Simulation summary

| crystal | space group | method | computed VBM–CBM gap [eV] |
|---|---|---|---|
| Ag2CdSiSe2Te2 | C2 | HSE06 | 1.3 |